Computed values

Task: estimate the r²SCAN result for the V_In× defect (site 3 of 6) in Ga1 In6 Se3 Te4 in Cm, no. 8 (42-site supercell, all Δμ = 0 relative to the elemental phases).
Answer: defect formation enthalpy ΔH_f 0.1 eV

Q: What does PET-OMAD-S (machine-learned potential) give for the V_N× defect (next to 2 Mo, 1 Ti and 3 Zr) in Mo2 N6 Ti1 Zr3 in P-1, no. 2 (36-site supercell, all Δμ = 0 relative to the elemental phases)?
A: The defect formation enthalpy ΔH_f is 3.0 eV.

Task: estimate the optPBE-vdW result for the v_Al× defect in Al2 Co9 V1 in P4/mmm, no. 123 (48-site supercell, all Δμ = 0 relative to the elemental phases) (remark: doubtful: it includes the strain energy of another functional's geometry).
Answer: defect formation enthalpy ΔH_f 2.9 eV

Task: estimate the SevenNet-0 (machine-learned potential) result for a neutral Sb interstitial in Zr3Pd4Sb4 in I-42m (33-atom cell, from the pure elements).
Answer: defect formation enthalpy ΔH_f 0.2 eV